{"compound": "α-Al2O3", "space_group": "R-3c", "system": "As on Al's site, charge +1, spin 1/2, about C3 symmetry, nucleus: Al with 6 O at 1.83 to 2.02 Å, 2.73 Å from the atom with the most spin", "method": "HSE06 hybrid DFT", "remark": "this charge is never the stable one", "²⁷Al quadrupolar coupling constant [MHz]": 4.71, "η": 0.00, "spin-up minus spin-down electron count in the atom's Voronoi cell [electrons]": -0.001, "integrated p spin density inside the atomic PAW sphere [electrons]": -0.001}
{"compound": "α-quartz SiO₂", "system": "H–F complex (Hᵢ–Fᵢ), charge 0, atom: F with 1 Si at 1.62 Å, part of the defect", "method": "HSE06 ΔSCF on r²SCAN geometries", "remark": "such values missed their lab check, which had only other elements", "F 1s core-level binding energy shift relative to substitutional F on the O site in charge state +1 [eV]": -4.78}
{"compound": "the reaction HCHO* → CH2* + O* on Ni(111)", "method": "harmonic transition-state theory on optB88-vdW//rev-vdW-DF2", "remark": "the same calculation in rev-vdW-DF2 missed its lab check on barriers", "log10 k_fwd (s⁻¹) at 200 °C": 4.2, "log10 k_fwd (s⁻¹) at 300 °C": 5.7, "log10 k_fwd (s⁻¹) at 400 °C": 6.8, "base-10 logarithm of the per-site reverse rate constant in s⁻¹ at 300 °C and unit coverages": 1.1, "log10 of the reaction probability per gas-surface collision at 300 °C": -3.0}
{"compound": "Cu", "space_group": "Fm3̄m", "system": "step running along the [11̄0] direction on the (110) facet, one atomic layer in height, derived from (3 3 1̄) without reconstruction, steps separated by terraces of width 5.3 Å", "method": "LDA on rescaled PBEsol geometries", "remark": "such dipoles came out smaller than the few measured ones", "step dipole moment per repeat unit (positive when it reduces the work function) [D]": -0.030}